{"compound": "monoclinic magnesium metasilicate", "space_group": "C2/m, monoclinic", "system": "(100) surface, 10.3 Å film", "method": "LDA", "theoretical smallest direct gap [eV]": 3.045, "observed": "bulk MgSiO3 (enstatite, Pbca): band gap = 8.8 eV (300 K, normal-incidence specular reflectance)"}